Simulation summary

According to GGA-PBE, a neutral Al-on-Co antisite in CoRuAl2 (Fm-3m) (32-atom cell, from the pure elements) has a formation enthalpy of 0.7 eV.
According to GGA-PBE, Cl substituting for O (next to 1 Cu, 1 Ga and 2 In) in Cu2InGaO4 (Pnnm) (6.25% Cl) has a lattice constant a of 5.655 Å, a unit-cell parameter b of 11.74 Å, a length of lattice vector c of 3.207 Å, an average nearest-neighbor distance at the 4-coordinate dopant site of 2.557 Å and a ΔV_atom/V_atom of 3.741 %.
At the GGA-PBEsol level, a neutral O vacancy (site 2 of 8) in Zn2InAl3O8 (Cm) (28-atom cell, from the pure elements) (remark: doubtful: it includes the strain energy of another functional's geometry) shows a formation enthalpy of 5.1 eV.
At the GGA-PBEsol level, a neutral Ni vacancy (V_Ni) in rhombohedral NiFe (No. 166) (32-atom supercell) shows an average nearest-neighbor outward relaxation at the defect site of -0.023 Å and a largest atomic shift in the host crystal of 0.039 Å.
According to GGA-PBEsol, Ge substituting for Al (next to 6 Al, 2 Cu and 4 W) in W2CuAl5 (P4/mmm) (1 in 20) has a density of electronic states g(E) within roughly 0.4 eV on either side of the Fermi level of 0.210 states/eV per atom.
At the LDA level, monoclinic WMoS4 (No. 8) shows an atomic volume of 17 Å³/atom.
At the GGA-PBE level, trigonal B6N3AsP2 (No. 157) shows a direction-averaged hole mass mh (harmonic mean) of 0.366 mₑ and a ΔE_mix vs. P3m1 B2NP and P3m1 B2NAs of -0.171 meV per atom.
At the vdW-DF-C09 level, rhombohedral LaYScAlO6 (No. 146) shows a theoretical Eg of 4.5 eV.